Calculated properties

DFT-HSE06 run on orthorhombic AlZn2MgCuSe2S3 [#20] finished: formation energy from the elements = -1.03 eV atom⁻¹
DFT-r2SCAN run on triclinic Zr3O3N2 [#2], (112) surface finished: surface energy per unit area = 1.14 J/m2
r2SCAN+rVV10 run on W3SbSe5 [Cm] finished: V/N = 21.2 Å³/atom
DFT-r2SCAN run on orthorhombic In5As3P2 [#44] finished: V/N = 27.4 Å³/atom
DFT-r2SCAN run on Ca2Pd5O12 [P-1] finished: calculated Eg^dir = 0.86 eV
r2SCAN+rVV10 run on monoclinic In8Sc7CdTe16 [#12], H interstitial defect (H_i) finished: binding energy for single-H insertion = -0.98 eV, relaxation volume of one H interstitial = -13.1 Å3, net cell magnetic moment change ΔM for one added H atom = 0.00 μ_B
DFT-r2SCAN run on Ag2UW2O10 [Pnma], (013) surface finished: surface energy per unit area = 0.48 J/m2
DD-r2SCANH with spin-orbit coupling run on monoclinic CdSe2O5 [#15] finished: Eg^dir − Eg (DD-r2SCANH) = 0.10 eV
DFT-r2SCAN run on hexagonal sodium aluminum dioxide [#194] finished: V/N = 9.4 Å³/atom
DFT-r2SCAN run on orthorhombic CrZr2O12As2 [#60] finished: magnetic moment = 0.00 μ_B/atom
DFT-r2SCAN run on BaSrSiO4 [Pnma], (100) surface finished: surface energy per unit area = 0.95 J/m2
DFT-HSE06 run on triclinic Ba10O26P6 [#2] finished: calculated bandgap energy = 4.53 eV
DFT-HSE06 run on trigonal Be11YbSe12 [#157] finished: V/N = 24.1 Å³/atom
r2SCAN+rVV10 run on rhombohedral gallium orthovanadate [#148], (0001) surface finished: ionisation potential from a semi-local functional = 9.38 eV, semilocal electron affinity χ = E_vac − EC = 6.26 eV
DFT-r2SCAN run on Ba3Y4O9 [R3], (01-12) surface finished: surface energy per unit area = 0.94 J/m2
HSEsol run on tetragonal ThY2SiON4 [#140] finished: formation energy from the elements = -2.17 eV atom⁻¹
DFT-r2SCAN run on Be4Si3BC3N [P3m1], (01-11) surface (remark: may be polar) finished: surface energy per unit area = 2.19 J/m2
DFT-r2SCAN run on hexagonal MoY3Lu3Sb2 [#189] finished: magnetic moment = 0.00 μ_B/atom
DFT-r2SCAN run on orthorhombic Mn6MgGe6 [#65] finished: V/N = 15.1 Å³/atom
DFT-r2SCAN run on cubic Al4Ag3LaO12 [#204] finished: mass density = 6.35 g/cm³, energy relative to competing phases = 25 meV/atom, energy of cohesion = 5.24 eV atom⁻¹
r2SCAN+rVV10 run on hexagonal GaCoMg2 [#194] finished: V/N = 16.5 Å³/atom
DFT-HSE06 run on monoclinic ZnCaAsN3 [#9] finished: magnetic moment = 0.00 μ_B/atom
r2SCAN+rVV10 run on Mg7MoSn8Sb16 [P-4], (110) surface finished: surface energy per unit area = 0.57 J/m2
DFT-PBEsol run on orthorhombic Pt8K2P [#38], (010) surface, alt. termination finished: surface energy per unit area = 1.28 J/m2
r2SCAN+rVV10 run on rhombohedral Au18Ba3Rb2 [#166] finished: mass density = 12.69 g/cm³, energy relative to competing phases = 36 meV/atom, energy of cohesion = 3.74 eV atom⁻¹, electronic density of states at the Fermi level N(EF) = 0.28 per eV per atom
DFT-r2SCAN run on orthorhombic Ti8B4C5 [#47], non-spin-polarized finished: formation energy from the elements = -0.99 eV atom⁻¹
DFT-r2SCAN run on monoclinic Sr2PtO2H2S2 [#12] finished: V/N = 16.7 Å³/atom
DFT-r2SCAN run on LaMnTi2O6 [Pmn21] finished: magnetic moment = 0.10 μ_B/atom
DFT-r2SCAN run on monoclinic PaInO4 [#13] finished: V/N = 12.8 Å³/atom
r2SCAN+rVV10 run on rhombohedral Ca3Rb2Si4Te4O24 [#148] finished: V/N = 12.4 Å³/atom
r2SCAN+U run on monoclinic Ta6Fe2Ba3O21 [#15], (20-1) surface finished: ionization energy = 6.39 eV
r2SCAN+rVV10 run on trigonal PdBa2I2 [#164] finished: bulk modulus = 15 GPa